{"formula": "V5Ru2Fe", "sg": "I4/mmm, No. 139", "case": "uniaxial strain ∥ [001]: +2%", "xc": "mBEEF", "electronic DOS in a window of about ±0.2 eV centered on the Fermi energy [states/eV per atom]": 0.721}
{"formula": "In5N2As3", "sg": "Imm2, No. 44", "xc": "PBEsol", "electronic DOS in a window of about ±0.2 eV centered on the Fermi energy [states/eV per atom]": 0.060}
{"formula": "In4BPAs4", "sg": "Imm2, No. 44", "xc": "TPSS", "electronic DOS in a window of about ±0.2 eV centered on the Fermi energy [states/eV per atom]": 0.066}
{"formula": "CdSnBi2", "sg": "Fm-3m, No. 225", "xc": "HLE17", "electronic DOS in a window of about ±0.2 eV centered on the Fermi energy [states/eV per atom]": 0.556, "Fermi velocity averaged over the Fermi surface [10⁵ m/s]": 8.651}
{"formula": "VPt3", "sg": "Pm-3m", "case": "at 3 GPa", "xc": "LDA", "electronic DOS in a window of about ±0.2 eV centered on the Fermi energy [states/eV per atom]": 1.069, "spin polarization near EF [%]": 74.44, "maximum atom-resolved spin moment [μB]": 1.254, "measured": "VPt3 (phase not stated) at ambient pressure: ordered moment 1 μB (for V, 1.7 K, atomically ordered)"}
{"formula": "indium bismuthide", "sg": "P4/nmm, No. 129", "case": "uniaxial strain ∥ [110]: -1%", "xc": "LDA", "remark": "doubtful: the k-mesh, or the interpolation on it, may be too coarse", "electronic DOS in a window of about ±0.2 eV centered on the Fermi energy [states/eV per atom]": 0.268, "Fermi velocity averaged over the Fermi surface [10⁵ m/s]": 5.960}
{"formula": "NiTaNb2W4", "sg": "C2/m, No. 12", "case": "ε_biax = -3% in the (001) plane", "xc": "rVV10", "electronic DOS in a window of about ±0.2 eV centered on the Fermi energy [states/eV per atom]": 0.770}
{"formula": "HgTe", "sg": "P6422", "xc": "PBEsol+D3(BJ)", "electronic DOS in a window of about ±0.2 eV centered on the Fermi energy [states/eV per atom]": 0.032}